* the gas-phase dissociation GeMeCl3⁺ → GeMeCl2⁺ + Cl: ωB97M-V//ωB97X-D3(BJ) (remark: not checked against measurements) energy of dissociation at 0 K 0.94 eV
* the gas-phase dissociation Ru(C6H6)2⁺ → Ru(C6H6) + C6H6⁺: ωB97M-V//ωB97X-D3(BJ) (remark: not checked against measurements) energy of dissociation at 0 K 5.63 eV
* gas-phase fragmentation of the TiCl(NH3)⁻ anion to TiCl⁻ and neutral NH3: ωB97M-V//ωB97X-D3(BJ) (remark: not checked against measurements; spin-contaminated) energy of dissociation at 0 K 0.55 eV
* the gas-phase dissociation ZrFCl2⁺ → ZrCl2⁺ + F: ωB97M-V//ωB97X-D3(BJ) (remark: not checked against measurements) energy of dissociation at 0 K 6.12 eV
* the gas-phase dissociation AsHEt⁻ → AsEt + H⁻: ωB97M-V//ωB97X-D3(BJ) (remark: not checked against measurements) energy of dissociation at 0 K 3.13 eV
* gas-phase dissociation TeCl(OiPr)⁻ → Te(OiPr)⁻ + Cl: ωB97M-V//ωB97X-D3(BJ) (remark: not checked against measurements) energy of dissociation at 0 K 2.81 eV
* gas-phase dissociation Nb(NtBu)Cl⁺ → NbCl + NtBu⁺ (rearranged): ωB97M-V//ωB97X-D3(BJ) (remark: not checked against measurements) energy of dissociation at 0 K 4.49 eV
* gas-phase fragmentation of SnCl2(OH)2⁺ to Cl⁺ and neutral SnCl(OH)2: ωB97M-V//ωB97X-D3(BJ) (remark: not checked against measurements) energy of dissociation at 0 K 5.76 eV
* gas-phase fragmentation of the LaO(OH)⁻ anion to LaO⁻ and neutral OH: ωB97M-V//ωB97X-D3(BJ) (remark: not checked against measurements) energy of dissociation at 0 K 4.36 eV
* gas-phase dissociation Ga(SMe)3⁻ → Ga(SMe)2 + SMe⁻: ωB97M-V//ωB97X-D3(BJ) (remark: not checked against measurements) energy of dissociation at 0 K 2.36 eV
* gas-phase dissociation IrCp(CO)(OH2)⁺ → IrCp(CO)⁺ + H2O: ωB97M-V//ωB97X-D3(BJ) (remark: not checked against measurements) energy of dissociation at 0 K 1.56 eV
* gas-phase dissociation MnMe(CO)2⁻ → Mn(CO)2 + CH3⁻: ωB97M-V//ωB97X-D3(BJ) (remark: not checked against measurements; spin-contaminated) energy of dissociation at 0 K 3.59 eV
* NbO2F⁺ → NbO2⁺ + F (gas phase): ωB97M-V//ωB97X-D3(BJ) (remark: not checked against measurements) energy of dissociation at 0 K 3.16 eV
* gas-phase fragmentation of As(O)H2⁺ to H⁺ and neutral As(O)H: ωB97M-V//ωB97X-D3(BJ) (remark: not checked against measurements) energy of dissociation at 0 K 5.96 eV
* gas-phase dissociation InMe(SMe)⁻ → InMe + SMe⁻: ωB97M-V//ωB97X-D3(BJ) (remark: not checked against measurements) energy of dissociation at 0 K 1.61 eV
* gas-phase dissociation SeCl(OMe)⁻ → Se(OMe) + Cl⁻: ωB97M-V//ωB97X-D3(BJ) (remark: not checked against measurements) energy of dissociation at 0 K 0.74 eV